Computed values

compound; symmetry; theory; result
As1 K2 Sb1 Se4; No. 5; r²SCAN+rVV10; net magnetic moment μ 0.00 μB/atom
Sr3NbSb3O; Pnma; r²SCAN+rVV10; computed Kane energy EP of the lowest direct interband transition 0.40 eV